Simulation summary

crystal, case, functional, remark, result
SiBr₂CH₃* → SiBrCH₃* + Br* on W(110), -, optB88-vdW//rev-vdW-DF2, the same calculation in rev-vdW-DF2 missed its lab check; further bonds break past the saddle; the top lies below the separated reactants or products, activation barrier from the adsorbed reactant 0.02 eV
amorphous indium gallium oxide with an atomic In:Ga ratio of 2:1, "O atom (bonded to 2 In and 2 Ga; 3.74 Å from the defect) at an O vacancy holding one H (charge -1; as H on metal; the missing O was bonded to 1 In and 2 Ga; nearest metals Ga at 1.8 Å, Ga at 2.0 Å, In at 2.4 Å, Ga at 2.8 Å and In at 3.1 Å)", r²SCAN, "such values missed their lab check; a learned potential made the glass; it may ionize in a larger cell; metals trap two of the electrons, and in HSE06 such forms are almost never as stable as charge +1; the sign means little, as η is near 1", quadrupole coupling C_Q of ¹⁷O -1.53 MHz; field-gradient asymmetry η 0.94
fluorinated m-HfO₂(-111) (18.3 F/nm²), "one impact of a neutral 50 eV Kr atom, along the normal, straight-in line passing 1.14 Å from F (z = +1.0 Å) and 1.30 Å from Hf (z = −0.5 Å), z from the top, slab at 0 K", r2SCAN molecular dynamics, "one trajectory, not a mean", "kinetic energy of the atoms that stay (at the run's end, after 550 fs) 9.50 eV; gain in potential energy (at the run's end, after 550 fs) 14.34 eV; energy carried off by the damping that stands for the surrounding solid (at the run's end, after 550 fs) 23.62 eV"
Sb on W's site in amorphous W50Si20N30, mean over sites, r²SCAN, not checked against measurements; a learned potential made the glass, substitution energy (against bulk Sb and bulk W) 2.04 eV